AgBiOSe (space group P4/nmm), -3% biaxial strain in the (110) plane / DFT-HSE06 (remark: without LO-TO splitting) / top optical phonon 438 cm-1
TiVS₄ (space group P2/m), on the lattice of HfVS4 / DFT (LDA) / net moment 0.17 μB/atom